Calculated properties

compound  space group  system  theory  calculated band-gap energy [eV]
WMo2Se3Te3  Cm  sheet, 2 layers  r²SCAN+D3(BJ)  1.11
orthorhombic ordered Cs0.2Rb0.8Br  Immm, no. 71  (010)-oriented surface, 10.4 Å thin film  HSE  5.31
tetragonal MoV8  I4/mmm, no. 139  (101)-oriented surface, 8.5 Å thin film  HSE  0.00
rhombohedral Cu2Ni2Ru  R-3m, no. 166  (10-11)-oriented surface, 4.4 Å thin film  HSE  0.00